Formula & Case & Theory & Remark & Molecular adsorption energy (negative if bound) [eV] \\
\hline
OH-terminated amorphous SiO$_2$ (4.1 OH nm⁻²) & MoOF4 adsorbed on a full inhibitor layer of acetic acid (bound by AcOH + OH* → C2H3O2* + H2O; 3.4 per nm²), less one molecule per cell,, 1.45 nm² periodic slab model & optB88-vdW//r²SCAN+rVV10 & not checked against measurements; one patch of a glass that a learned potential made; the slab has a lower form & -1.01 \\